Computed values

Calculations on a 2D slab of Sb2SeTe2 (isotropic in-plane strain of +4.8%) with WC yield a CBM depth below vacuum of 5.15 eV.

With DFT (PBE), we obtain for a sheet of InGaS2 (on the lattice of InGaSe2) a CBM depth below vacuum of 5.14 eV.

Calculations on a 2D slab of Bi2InSbTe6 with PW91 (remark: doubtful) yield a CBM depth below vacuum of 4.95 eV.

With DFT (PBEsol), we obtain for a 2D slab of GeBiSbTe4 (isotropic in-plane strain of +1%) (remark: doubtful) a CBM depth below vacuum of 4.44 eV.

Calculations on a 2D slab of Ga2TeSe with r2SCAN+D3(BJ) (remark: doubtful) yield a CBM depth below vacuum of 3.53 eV.

Calculations on a 2D slab of Bi2Sb2Te3Se3 (isotropic in-plane strain of -0.8%) with HSE06@PBE yield a CBM depth below vacuum of 4.61 eV.

Calculations on a 2D slab of CrGeTe3 with HSE03 yield a CBM depth below vacuum of 4.26 eV.

With DFT (PBE), we obtain for a 2D slab of CaPb3I8 (isotropic in-plane strain of +3%) a CBM depth below vacuum of 3.93 eV.

With WC, we obtain for a 2D slab of GeSSe (isotropic in-plane strain of +1%) (remark: doubtful) a CBM depth below vacuum of 6.25 eV.

With WC, we obtain for a 2D slab of CdSeMoO6 a CBM depth below vacuum of 5.41 eV.

Calculations on a 2D slab of ZrSn2PtSe8 with DFT (PBE) yield a CBM depth below vacuum of 5.50 eV.

With r2SCAN meta-GGA, we obtain for a 2D slab of PtTe2 (uniaxially strained by +0.75% along a shortest lattice vector) a CBM depth below vacuum of 4.09 eV.